Simulation summary

We ran BEEF-vdW on Ge substituting for Al (Ge(Al)) in AlCuIrNb (F-43m, #216) (substitution level 1/8) and found that its energy of substitution is 1.4 eV.

When Co3V2 (P21/m, #11) is calculated with WC, the DOS within ~0.4 eV of E_F is 1.257 states/eV per atom.

When S substituting for O (S(O)) (site 2 of 3) in Al4CO4 (Cmc21, #36) (doped with 6.25% sulfur) is calculated with r2SCAN-L, the calculated largest E_g near the Fermi energy is 2.417 eV and the calculated highest occupied to lowest unoccupied eigenvalue gap is 2.417 eV.

We ran r2SCANh on Cu3PS4 (Pmn21, #31) and found that its calculated largest E_g near the Fermi energy is 2.067 eV and its calculated highest occupied to lowest unoccupied eigenvalue gap is 2.067 eV.

When ordered LiAl0.5Ga0.5Te2 (I-4, #82) is calculated with PET-MAD-S 1.6 (machine-learned potential), the Debye temperature from elastic wave velocities is 194.5 K.

We ran GAM on Mg2SbAsTe4Br2 (Cm) and found that its hole eff. mass (directional harmonic avg.) is 0.525 m0 and its mixing energy relative to MgSbTe2Br and MgAsTe2Br in the C2/m structure is 1.303 meV/atom.

When a (100)-oriented surface of ordered Zr0.5Ti0.5O2 (P-421m, #113) (film thickness 4.7 Å) is calculated with HSE12, the electron affinity (EA) is 3.4 eV.

When AlAgZn2Ba4 (Pmm2, #25) is calculated with DFT (r2SCAN), the Ag–neighbour distance averaged over the 2 closest atoms is 2.644 Å.